DFT results

free-standing (-111) slab of monoclinic (P21/c) Hf0.5Zr0.5O2 with 6 cation layers, Hf and Zr in alternate planes, with 2 H2O taken up on each face, doped with 2 N for O and 1 O vacancy per 44 Å² cell, dopants in the second cation layer at the face with the higher vacuum level before doping | r2SCAN on r2SCAN+rVV10 geometries (remark: the same calculation in r2SCAN+rVV10 missed its lab check) | ΔE_seg referenced to the centre of the slab (negative favours segregation) -0.038 eV per N
freestanding (110)-oriented rutile GeO2 (P42/mnm) film 6 cation layers thick, 2×1 cell, bare, doped with 2 N for O and 1 O vacancy per 36 Å² cell, dopants in the second cation layer | LDA on r2SCAN+rVV10 geometries (remark: the same calculation in r2SCAN+rVV10 missed its lab check) | ΔE_seg referenced to the centre of the slab (negative favours segregation) -0.162 eV per N
freestanding corundum-type Al2O3 (α phase, R-3c) nanosheet with (0001) faces and a thickness of 7 cation layers, indexed on a 4.8 × 4.8 × 13.0 Å cell, 2×2 cell, bare, doped with 2 N for O and 1 O vacancy per 78 Å² cell, dopants in the outermost cation layer | LDA on r2SCAN+rVV10 geometries (remark: the same calculation in r2SCAN+rVV10 missed its lab check) | ΔE_seg referenced to the centre of the slab (negative favours segregation) -0.567 eV per N
substrate-free ZrO2 film with a thickness of 6 cation layers, cut parallel to the (001) plane of the polar Pca21 crystal, polar axis c, 1×2 cell, with 2 × (OH⁻ added on the positive face and H⁺ added on the negative face), doped with 1 N for O and 1 F for O per 53 Å² cell, dopants in the outermost cation layer at the polarization's positive face | r2SCAN on r2SCAN+rVV10 geometries (remark: the same calculation in r2SCAN+rVV10 missed its lab check; includes a lasting rearrangement of the host) | ΔE_seg referenced to the centre of the slab (negative favours segregation) -1.485 eV per N